Simulation summary

HSE06 run on substitutional In on the P site near the In-terminated InP(001) surface covered with Al2O3, 1.1 Å into the InP from interface 2, the lower cation-terminated (001) face of InP against Al2O3, at a site bonded to 4 In (remark: one site in one model; includes a wider rearrangement of the stack; this method missed its lab check; includes rebonding) finished: ΔQ = (Σ m_i ΔR_i²)^½ between charge states +2 and 0 = 23.2 amu^½ Å
r2SCAN run on diamond cubic Si (space group Fd-3m), Bi on Si's site next to Bi on Si's site, net spin 0 μB at charge +2 and 1 μB at charge +1 (remark: one charge is never the lowest (negative U); the pair isn't bound at some charges; depends on the cell's size) finished: ΔQ in the one-dimensional configuration coordinate diagram (+2/+1) = 0.38 amu^½ Å, largest single-atom relaxation between charge states +2 and +1 = 0.01 angstrom
HISS run on β-Si3N4, nitrogen-site carbon paired with a nitrogen vacancy (CN–VN), 3-fold Si-coordinated N site (mean distance 1.73 Å) and 3-fold Si-coordinated N site (mean distance 1.74 Å), total magnetic moment 1 μB for q = +1 and 0 μB for q = 0, metastable configuration for q = +1 (remark: one charge is never the lowest (negative U)) finished: ΔQ in the one-dimensional configuration coordinate diagram (+1/0) = 5.41 amu^½ Å, largest single-atom relaxation between charge states +1 and 0 = 0.73 angstrom
HSE06 run on GaN, nitrogen-site fluorine paired with gallium-site scandium (FN–ScGa), total magnetic moment 1 μB for q = +1 and 0 μB for q = 0 (remark: one charge is never the lowest (negative U); it has rearranged away from the named sites) finished: ΔQ in the one-dimensional configuration coordinate diagram (+1/0) = 4.53 amu^½ Å, largest single-atom relaxation between charge states +1 and 0 = 0.57 angstrom
HSE06 run on bixbyite In2O3 (space group Ia-3, #206), indium-site iridium (IrIn), In site type: 6 × O at mean 2.18 Å, spin polarization 1 μB at q = +1 and 0 μB at q = 0 finished: ΔQ in the one-dimensional configuration coordinate diagram (+1/0) = 1.37 amu^½ Å, largest single-atom relaxation between charge states +1 and 0 = 0.09 angstrom
HSE06 run on O vacancy close to the GaN(0001)/Al2SiO5 interface, 5.0 Å from interface 1 into the amorphous Al2SiO5, Ga-polar (0001) GaN/Al2SiO5 interface, site with 2 Al + 1 Si neighbours (remark: one site in one model; not converged with the cell's size; a lower structure may be missing; this method missed its lab check; includes rebonding) finished: ΔQ = (Σ m_i ΔR_i²)^½ between charge states +2 and 0 = 18.3 amu^½ Å
HSE06 run on interstitial H near the SiO2/GaN interfaces on both polar faces, 1.6 Å into the amorphous SiO2 from interface 1, the Ga face, (0001), of GaN against SiO2, bonded to 1 O at charge +1, bonded to 1 Ga at charge -1 (remark: one site in one model; this method missed its lab check; includes rebonding) finished: ΔQ = (Σ m_i ΔR_i²)^½ between charge states +1 and -1 = 5.9 amu^½ Å
HSE06 run on alpha-quartz GeO2, oxygen-site nitrogen (NO), total magnetic moment 1 μB for q = 0 and 0 μB for q = -1 finished: ΔQ in the one-dimensional configuration coordinate diagram (0/-1) = 2.64 amu^½ Å, largest single-atom relaxation between charge states 0 and -1 = 0.17 angstrom
HSE06 run on monoclinic HfO2, hafnium-site silicon paired with hafnium-site silicon (SiHf–SiHf), total magnetic moment 1 μB for q = -1 and 0 μB for q = -2 (remark: one charge is never the lowest (negative U)) finished: ΔQ in the one-dimensional configuration coordinate diagram (-1/-2) = 2.23 amu^½ Å, largest single-atom relaxation between charge states -1 and -2 = 0.20 angstrom
DD-r2SCAN run on alpha-quartz SiO2, oxygen-site fluorine paired with an oxygen vacancy (FO–VO), total magnetic moment 0 μB for q = +1 and 1 μB for q = 0 finished: ΔQ in the one-dimensional configuration coordinate diagram (+1/0) = 4.84 amu^½ Å, largest single-atom relaxation between charge states +1 and 0 = 0.74 angstrom
HSE06 run on rhombohedral LaAlO3 (space group R-3c), Cr on Al's site, net spin 2 μB at charge +1 and 3 μB at charge 0 finished: ΔQ in the one-dimensional configuration coordinate diagram (+1/0) = 1.70 amu^½ Å, largest single-atom relaxation between charge states +1 and 0 = 0.09 angstrom
HISS run on wurtzite AlN (space group P63mc), B on Al's site next to interstitial H, net spin 1 μB at charge 0 and 0 μB at charge -1, in a metastable form at charge 0 (remark: one charge is never the lowest (negative U)) finished: ΔQ in the one-dimensional configuration coordinate diagram (0/-1) = 1.21 amu^½ Å, largest single-atom relaxation between charge states 0 and -1 = 0.14 angstrom
HISS run on BN (space group F-43m), Cr on B's site, net spin 3 μB at charge 0 and 4 μB at charge -1 finished: ΔQ in the one-dimensional configuration coordinate diagram (0/-1) = 0.96 amu^½ Å, largest single-atom relaxation between charge states 0 and -1 = 0.10 angstrom
HSE06 run on theta-Al2O3, aluminum vacancy (VAl), Al site type: 4 × O at mean 1.77 Å, spin polarization 3 μB at q = 0 and 2 μB at q = -1 (remark: the spin is unsure) finished: ΔQ in the one-dimensional configuration coordinate diagram (0/-1) = 1.71 amu^½ Å, largest single-atom relaxation between charge states 0 and -1 = 0.18 angstrom
HSE06 run on monoclinic Ga2O3, gallium-site hafnium paired with a gallium vacancy (HfGa–VGa), on Ga bonded to 4 O at 1.84 Å on average and Ga bonded to 4 O at 1.84 Å on average, magnetization 2 μB per cell at charge 0 and 1 μB per cell at charge -1 (remark: it has rearranged away from the named sites; one charge is never the lowest (negative U)) finished: ΔQ in the one-dimensional configuration coordinate diagram (0/-1) = 2.72 amu^½ Å, largest single-atom relaxation between charge states 0 and -1 = 0.21 angstrom
HISS run on monoclinic ZrO2 (space group P21/c, #14), zirconium-site cadmium (CdZr), total magnetic moment 1 μB for q = -1 and 0 μB for q = -2 (remark: one charge is never the lowest (negative U)) finished: ΔQ in the one-dimensional configuration coordinate diagram (-1/-2) = 2.74 amu^½ Å, largest single-atom relaxation between charge states -1 and -2 = 0.17 angstrom
HISS run on 4H-SiC, carbon-site fluorine paired with the fluorine interstitial (F_C–F_i), at a cubic (k) C lattice site, total spin moment 0 μB in the +2 charge state and 1 μB in the +1 charge state finished: ΔQ in the one-dimensional configuration coordinate diagram (+2/+1) = 0.50 amu^½ Å, largest single-atom relaxation between charge states +2 and +1 = 0.03 angstrom
DD-r2SCAN run on ZnO, zinc-site copper (CuZn), total magnetic moment 2 μB for q = +1 and 1 μB for q = 0 finished: ΔQ in the one-dimensional configuration coordinate diagram (+1/0) = 1.84 amu^½ Å, largest single-atom relaxation between charge states +1 and 0 = 0.15 angstrom
HSE06 run on interstitial chlorine near the interface between amorphous HfO2 and the underlying amorphous In3GaZn2O8, interface 2, 0.3 Å into a-In3GaZn2O8, charge +1: bonded to 1 O + 1 Zn, charge -1: bonded to 2 Hf + 1 Zn (remark: one site in one model; the glass itself may hold the carrier; includes a wider rearrangement of the stack; the defect moves or rebonds away from this site; not converged with the cell's size; this method missed its lab check; includes rebonding) finished: ΔQ = (Σ m_i ΔR_i²)^½ between charge states +1 and -1 = 19.8 amu^½ Å
HSE06 run on C (space group Fd-3m, #227), nitrogen–vacancy centre (NC–VC), total magnetic moment 1 μB for q = 0 and 2 μB for q = -1 (remark: may be a broken-symmetry spin state) finished: ΔQ in the one-dimensional configuration coordinate diagram (0/-1) = 0.34 amu^½ Å, largest single-atom relaxation between charge states 0 and -1 = 0.05 angstrom
DD-r2SCAN run on tetragonal SrTiO3 (space group I4/mcm, #140), titanium-site cobalt (CoTi), total magnetic moment 4 μB for q = -1 and 3 μB for q = -2 (remark: depends on the cell's size; may include a distortion of the host itself) finished: ΔQ in the one-dimensional configuration coordinate diagram (-1/-2) = 1.84 amu^½ Å, largest single-atom relaxation between charge states -1 and -2 = 0.16 angstrom
HSE06+D3(BJ) run on S vacancy near the interface of amorphous HfO2 on monolayer WS2, monolayer WS2 side of interface 2, 1.5 Å in, site with 3 W neighbours (remark: one site in one model; one charge is only metastable; this method missed its lab check) finished: ΔQ = (Σ m_i ΔR_i²)^½ between charge states -1 and -2 = 5.4 amu^½ Å
HISS run on GaP, gallium self-interstitial (Ga_i), total magnetic moment 1 μB for q = 0 and 0 μB for q = -1 (remark: one charge is never the lowest (negative U)) finished: ΔQ in the one-dimensional configuration coordinate diagram (0/-1) = 3.51 amu^½ Å, largest single-atom relaxation between charge states 0 and -1 = 0.34 angstrom
HSE06 run on MgO, magnesium-site cobalt (CoMg), total magnetization (μB): 0 for q = +1, 1 for q = 0, metastable minimum for q = 0 (remark: the spin is unsure; a lower electronic state was found) finished: ΔQ in the one-dimensional configuration coordinate diagram (+1/0) = 1.45 amu^½ Å, largest single-atom relaxation between charge states +1 and 0 = 0.16 angstrom
HSE06 run on H interstitial near the Al2O3/4H-SiC(0001) interface, Al2O3/4H-SiC interface 2 (C face, (000-1)), 5.1 Å into the 4H-SiC, bonded to 1 C and 1 Si for q = +1, to 3 Si for q = -1 (remark: one site in one model; this method missed its lab check; includes rebonding) finished: ΔQ = (Σ m_i ΔR_i²)^½ between charge states +1 and -1 = 2.5 amu^½ Å
DD-r2SCAN run on anatase TiO2, titanium-site nickel (NiTi), total magnetic moment 1 μB for q = +1 and 0 μB for q = 0 (remark: the same atoms are lower as another defect) finished: ΔQ in the one-dimensional configuration coordinate diagram (+1/0) = 2.57 amu^½ Å, largest single-atom relaxation between charge states +1 and 0 = 0.28 angstrom
DD-r2SCAN run on sinoite (Si2N2O), silicon-site bismuth (BiSi), total magnetic moment 0 μB for q = -1 and 1 μB for q = -2 (remark: it has rearranged away from the named sites; one charge is never the lowest (negative U)) finished: ΔQ in the one-dimensional configuration coordinate diagram (-1/-2) = 6.61 amu^½ Å, largest single-atom relaxation between charge states -1 and -2 = 0.42 angstrom
DD-r2SCAN run on A-La2O3, lanthanum-site cobalt (CoLa), total magnetization (μB): 3 for q = -1, 2 for q = -2, metastable minimum for q = -1 (remark: it has rearranged away from the named sites) finished: ΔQ in the one-dimensional configuration coordinate diagram (-1/-2) = 9.52 amu^½ Å, largest single-atom relaxation between charge states -1 and -2 = 1.07 angstrom
HSE06 run on GaAs, gallium-site zinc paired with a gallium vacancy (ZnGa–VGa), total magnetic moment 2 μB for q = 0 and 1 μB for q = -1 (remark: the same atoms are lower as another defect; it has rearranged away from the named sites) finished: ΔQ in the one-dimensional configuration coordinate diagram (0/-1) = 12.78 amu^½ Å, largest single-atom relaxation between charge states 0 and -1 = 1.23 angstrom
r2SCAN run on zinc blende SiGe, silicon-site antimony paired with a silicon vacancy (SbSi–VSi), ordered alloy, total magnetic moment 0 μB for q = +1 and 1 μB for q = 0 (remark: the same atoms are lower as another defect; the spin is unsure) finished: ΔQ in the one-dimensional configuration coordinate diagram (+1/0) = 1.89 amu^½ Å, largest single-atom relaxation between charge states +1 and 0 = 0.09 angstrom
HSE06 run on interstitial H near the interface of GeO2 on Ge(001), 0.1 Å into the Ge from interface 2, bonded to 1 O at charge +1, bonded to 1 O at charge -1 (remark: one site in one model; the H stays a proton, with its electrons on the stack's own atoms; this method missed its lab check; includes rebonding) finished: ΔQ = (Σ m_i ΔR_i²)^½ between charge states +1 and -1 = 14.7 amu^½ Å